First-principles data

Within rigid-ion Morse (force field), rhombohedral MnO in R-3m ((0001) in-plane biaxial strain of -3.6%) (remark: doubtful) is found to have an energy relative to the unstrained cell of 24.51 meV/atom and a mean in-plane stress, positive in tension of -10.55 GPa.